First-principles data

rev-vdW-DF2 predicts that CH2 on Ir(100) has a q_Bader(ads) of -0.20 e, a ΔWF on adsorption, 1.19 nm² per adsorbate of -0.18 eV and a largest harmonic frequency of the adsorbed species of 3037 1/cm.